Computed values

DFT-r2SCAN run on PbPa2O7 [#166] finished: electron effective mass = 1.40 m0
DFT-r2SCAN run on Li3Pm2DySe6 [#12] finished: electron effective mass = 0.45 m0